Calculated properties

(10-10) wurtzite zinc sulphide surface (#186), 6.6 Å film by PBE+D3 → IP 5.9 eV; vs measured: ZnS (phase not stated): ionisation energy = 7.5 eV (photothreshold)
(11-20) GaAl2Sb3 surface (#156), 4.4 Å film by DFT (PBE) → IP 5.0 eV
HfO2 (hafnia) (#137), (100) slab, 7.1 Å film by DFT (PBEsol) → IP 5.9 eV
KAlF4 (potassium tetrafluoroaluminate) (#119), (100) slab, 18.3 Å film by DFT-LDA → IP 9.2 eV